compound	method	remark	result
adsorbed CH3C(CH2)OH on Al-terminated NiAl(100)	rev-vdW-DF2	-	zero-point energy change on adsorption -0.02 eV; net Bader charge on the adsorbate -1.55 e; work function change on adsorption (one adsorbate per 1.0 nm²) -0.45 eV; highest harmonic wavenumber of the adsorbate 3503 cm-1
Al(CH3)3 adsorbed on Al/Cu-terminated θ-CuAl2(101)	rev-vdW-DF2	some starts fell apart, so it may be short-lived	zero-point energy change on adsorption 0.02 eV; net Bader charge on the adsorbate -0.16 e; work function change on adsorption (one adsorbate per 1.41 nm²) -0.11 eV; highest harmonic wavenumber of the adsorbate 3006 cm-1
HCN adsorbed on Al/Ru-terminated RuAl(110)	rev-vdW-DF2	-	zero-point energy change on adsorption 0.06 eV; net Bader charge on the adsorbate -1.34 e; work function change on adsorption (one adsorbate per 1.01 nm²) -0.14 eV; highest harmonic wavenumber of the adsorbate 3004 cm-1
HfF3(ads) on HfSi(210) (Si-term., b < c < a)	rev-vdW-DF2	-	zero-point energy change on adsorption 0.03 eV; net Bader charge on the adsorbate -0.08 e; work function change on adsorption (one adsorbate per 1.07 nm²) 0.17 eV; highest harmonic wavenumber of the adsorbate 611 cm-1